Simulation summary

Q: What does r2SCAN+rVV10 give for the reaction BuSH → SBu* + H* (by S-H scission; BuSH = butanethiol) on OH-covered m-HfO2(-111) (terminal hydroxyls: 2.3 nm⁻², bridging hydroxyls: 2.3 nm⁻²) (A = 1.31 nm² per cell) (remark: this method missed its lab check on barriers)?
A: The ΔE‡ (from the adsorbed state) is 0.08 eV and the TS energy relative to separated reactants is -1.18 eV.

Q: What does transition-state theory on r2SCAN+rVV10 give for (cyclopentadienyl)tris(dimethylamido)hafnium adsorbed on TiN(111), with a full layer of F in the places of the next N (0.93 nm² cell) (remark: not checked against measurements)?
A: The activation energy for molecular desorption from the Arrhenius equation at 250 °C is 0.62 eV, the log10(ν_des / s⁻¹) for desorption of the intact molecule at 250 °C is 18.8, the log10 of the first-order rate constant for molecular desorption in s⁻¹ at 150 °C is 11.4 and the log10 of the first-order rate constant for molecular desorption in s⁻¹ at 250 °C is 12.8.

Task: estimate the transition-state theory on r2SCAN+rVV10 result for the reaction [C4H11O3P]* + Mo(cht)(CO)3 → [C4H11O3P]Mo(cht)(CO)2* + CO (Mo(cht)(CO)3 = tricarbonyl(cycloheptatriene)molybdenum) at a full inhibitor layer of butylphosphonic acid (bound by BuPO3H2 → PC4H10O3* + ½ H2; 5.4 per nm²) on clean W(110) (A = 1.48 nm², P = 10 Pa) (remark: not checked against measurements; from a constrained structure, not a true saddle; with estimated vibrations).
Answer: Arrhenius parameter E_a for the rate constant from the adsorbed state at 250 °C 5.99 eV, log10[k(250 °C)/s⁻¹] for the adsorbed precursor state reacting -48.3 and base-10 logarithm of the reactive sticking coefficient, 250 °C -60.9

Task: estimate the rev-vdW-DF2//r2SCAN+rVV10 result for the reaction O-[C3H9Si]* + SiH(NMe2)3 → O-SiH(NMe2)2* + [C3H9Si]NMe2 (SiH(NMe2)3 = tris(dimethylamino)silane) at a full inhibitor layer of (dimethylamino)trimethylsilane (bound by SiMe3(NMe2) + H* → SiC3H9* + C2H7N; 0.7 per nm²) on model SiOCH: methylated a-SiO2, 2.8 Si-CH3 nm⁻², 1.4 OH nm⁻² (A = 1.45 nm² per cell) (remark: not checked against measurements; one patch of a glass that a learned potential made; the slab may have a lower form).
Answer: reaction energy with the products still adsorbed, referenced to the separated reactants -0.34 eV and reaction energy between isolated reactants and isolated products -0.08 eV

Task: estimate the transition-state theory on r2SCAN+rVV10 result for H2O adsorbed on a full inhibitor layer of octylphosphonic acid (bound by OctPO3H2 → PC8H18O3* + ½ H2; 5.4 per nm²) on clean Cu(111) (A = 1.48 nm², P = 10 Pa) (remark: this method missed its lab check on layers' densities and losses; includes a rearrangement of the surface).
Answer: base-10 logarithm of the equilibrium fractional coverage of the intact adsorbate at 250 °C, without reactions -10.7

Task: estimate the transition-state theory on optB88-vdW//r2SCAN+rVV10 result for the reaction Cu(hfac)2 → C10HCuF12O4* + H* (by C-H scission; Cu(hfac)2 = bis(hexafluoroacetylacetonato)copper) on clean Ru(0001) (A = 1.57 nm², P = 10 Pa) (remark: r2SCAN+rVV10 missed its lab check on sticking probabilities).
Answer: decadic logarithm of the reverse reaction rate constant, k in s⁻¹, at 250 °C 0.7 and base-10 logarithm of the reactive sticking coefficient, 250 °C 0.0